We ran optB88-vdW on ZrNbC2 (zirconium niobium carbide) in R-3m (+1.5% uniaxial strain along [0001], other dimensions held) (remark: doubtful: it includes the strain energy of another functional's geometry) and found that its ΔE vs. the undeformed cell is 1.570 meV per atom.